| crystal | symmetry | case | theory | result |
|---|---|---|---|---|
| orthorhombic yttrium tungstate | - | Zr_Y defect | HSE06 | ε(+/0) − Ev 5.22 eV; Ec − ε(+/0) 0.93 eV; ε(0/-) − Ev 5.95 eV; Ec − ε(0/-) 0.21 eV |
| AlYBa2Se5 | P-1 | V_Y defect | HSE06 | ε(+/-) − Ev 0.97 eV; Ec − ε(+/-) 1.56 eV; ε(-/3-) − Ev 1.43 eV; Ec − ε(-/3-) 1.10 eV |